Simulation summary

At the r2SCAN with semicore states level, an O atom (bonded to 2 Ga and 1 Zn at 1.83 to 1.94 Å) in glassy InGaZnO4 (defect-free, quenched sample 5) (remark: such values missed their lab check; a learned potential made the glass) shows a ¹⁷O quadrupole coupling constant (C_Q) of 5.12 MHz.
At the DFT (r2SCAN) level, an O atom (bonded to 1 In and 2 Ga; 2.86 Å from the defect) at an O vacancy holding two H (charge +2; as one H on metal and a hydroxyl; the missing O was bonded to 1 In and 2 Ga; nearest metals Ga at 1.6 Å, Ga at 2.0 Å, In at 2.6 Å, Ga at 3.2 Å and Ga at 3.3 Å) in amorphous phase of In-Ga-Zn-O with 1:4:1 cation stoichiometry (remark: such values missed their lab check; a learned potential made the glass) shows a ¹⁷O quadrupole coupling constant (C_Q) of 5.83 MHz and an electric field gradient asymmetry parameter of 0.22.
According to DFT (r2SCAN), an O atom (bonded to 3 In and 1 Zn; 3.51 Å from the defect) at interstitial H (charge +1; as a hydroxyl; nearest metals In at 2.6 Å, In at 2.6 Å, In at 2.7 Å, In at 2.8 Å and In at 2.8 Å) in amorphous In-Zn oxide (In:Zn = 1:1) (remark: such values missed their lab check; a learned potential made the glass; includes a lasting rearrangement of the glass) has a ¹⁷O quadrupole coupling constant (C_Q) of 1.84 MHz and an electric field gradient asymmetry parameter of 0.73.
According to HSE06 on r2SCAN geometries, an O atom (neighbours Ga at 1.79 Å (which has 4 O), Zn at 1.92 Å (4 O), In at 2.13 Å (5 O); 2.84 Å from the defect) at an O vacancy holding one H (charge +1; as H on metal; the missing O was bonded to 2 In and 1 Ga; nearest metals In at 2.0 Å, In at 2.1 Å, Ga at 3.0 Å, In at 3.3 Å and Zn at 3.3 Å) in amorphous phase of In-Ga-Zn-O with 1:2:1 cation stoichiometry (remark: such values missed their lab check; a learned potential made the glass) has a ¹⁷O quadrupole coupling constant (C_Q) of 5.79 MHz and an electric field gradient asymmetry parameter of 0.18.
According to LAK on r2SCAN geometries, an O atom (of a hydroxyl; neighbours Zn at 2.03 Å (which has 4 O), In at 2.21 Å (5 O), In at 2.38 Å (7 O); H at 0.969 Å; 0.97 Å from the defect) at an O vacancy holding two H (charge +2; as one H on metal and a hydroxyl; the missing O was bonded to 3 In and 1 Zn; nearest metals Zn at 1.8 Å, In at 2.1 Å, In at 2.4 Å, In at 2.4 Å and Ga at 3.8 Å) in amorphous phase of In-Ga-Zn-O with 2:1:1 cation stoichiometry (remark: such values missed their lab check; a learned potential made the glass) has a ¹⁷O quadrupole coupling constant (C_Q) of -7.03 MHz and an electric field gradient asymmetry parameter of 0.36.
At the LAK on r2SCAN geometries level, an O atom (bonded to 2 In and 1 Zn at 1.92 to 2.11 Å) in amorphous phase of In-Ga-Zn-O with 3:1:2 cation stoichiometry (defect-free, quenched sample 6) (remark: such values missed their lab check; a learned potential made the glass) shows a ¹⁷O quadrupole coupling constant (C_Q) of 4.85 MHz.
According to HSE06 on r2SCAN geometries, an O atom (bonded to 2 In and 1 Ga at 1.87 to 2.21 Å) in amorphous oxide of In and Ga in the atomic ratio 1:1 (defect-free, quenched sample 1) (remark: such values missed their lab check; a learned potential made the glass) has a ¹⁷O quadrupole coupling constant (C_Q) of 4.00 MHz.
According to HSE06 on r2SCAN geometries, an O atom (bonded to 3 In; to 3 In and 1 Zn without the defect; 2.61 Å from the defect) at an O vacancy (charge +2; the missing O was bonded to 3 In; nearest metals In at 1.9 Å, In at 2.2 Å, In at 2.6 Å, In at 3.5 Å and In at 3.7 Å) in amorphous In-Ga-Zn oxide (In:Ga:Zn = 10:1:1) (remark: such values missed their lab check; a learned potential made the glass; the structure isn't a minimum in HSE06; includes a lasting rearrangement of the glass) has a ¹⁷O quadrupole coupling constant (C_Q) of 5.05 MHz.
At the LAK on r2SCAN geometries level, an O atom (bonded to 3 Ga at 1.80 to 2.04 Å) in glassy Ga2O3 (defect-free, quenched sample 3) (remark: such values missed their lab check; a learned potential made the glass) shows a ¹⁷O quadrupole coupling constant (C_Q) of 5.20 MHz.
According to DFT (r2SCAN), an O atom (bonded to 2 In and 2 Zn; 3.01 Å from the defect) at interstitial H (charge -1; as H on metal; nearest metals In at 1.8 Å, Zn at 2.2 Å, Zn at 2.5 Å, Zn at 3.2 Å and In at 3.3 Å) in amorphous phase of In-Ga-Zn-O with 5:1:6 cation stoichiometry (remark: such values missed their lab check; a learned potential made the glass; usually not the lowest form at this charge) has a ¹⁷O quadrupole coupling constant (C_Q) of 2.66 MHz and an electric field gradient asymmetry parameter of 0.69.
At the HSE06 on r2SCAN geometries level, an O atom (bonded to 1 In, 1 Ga and 1 Zn; to 2 In, 1 Ga and 1 Zn without the defect; 3.17 Å from the defect) at interstitial H (charge -1; as a hydroxyl; nearest metals Ga at 2.4 Å, Ga at 2.6 Å, Zn at 2.6 Å, In at 2.7 Å and In at 2.8 Å) in amorphous phase of In-Ga-Zn-O with 5:1:3 cation stoichiometry (remark: such values missed their lab check; a learned potential made the glass; it may ionize in a larger cell; metals trap two of the electrons, and in HSE06 such forms are almost never as stable as charge +1; includes a lasting rearrangement of the glass) shows a ¹⁷O quadrupole coupling constant (C_Q) of 5.73 MHz.
At the HSE06 on r2SCAN geometries level, an O atom (bonded to 1 In, 2 Ga and 1 Zn; to 1 In and 2 Ga without the defect; 3.47 Å from the defect) at interstitial H (charge +1; as a hydroxyl; nearest metals Ga at 2.4 Å, In at 2.5 Å, Ga at 2.5 Å, Zn at 2.6 Å and Ga at 2.9 Å) in amorphous In-Ga-Zn oxide (In:Ga:Zn = 2:2:1) (remark: such values missed their lab check; a learned potential made the glass) shows a ¹⁷O quadrupole coupling constant (C_Q) of -3.97 MHz.
According to DFT (r2SCAN), an O atom (bonded to 2 Ga and 1 Zn; 2.61 Å from the defect) at an O vacancy holding two H (charge +2; as one H on metal and a hydroxyl; the missing O was bonded to 1 In, 1 Ga and 2 Zn; nearest metals Ga at 1.7 Å, Zn at 2.1 Å, Zn at 2.3 Å, In at 2.8 Å and Ga at 3.5 Å) in amorphous In-Ga-Zn oxide (In:Ga:Zn = 1:3:2) (remark: such values missed their lab check; a learned potential made the glass) has a ¹⁷O quadrupole coupling constant (C_Q) of 5.46 MHz and an electric field gradient asymmetry parameter of 0.07.
According to DFT (r2SCAN), an O atom (bonded to 3 In and 1 Zn at 1.95 to 2.45 Å) in amorphous In-Ga-Zn oxide (In:Ga:Zn = 3:1:1) (defect-free, quenched sample 2) (remark: such values missed their lab check; a learned potential made the glass) has a ¹⁷O quadrupole coupling constant (C_Q) of 1.69 MHz and an electric field gradient asymmetry parameter of 0.60.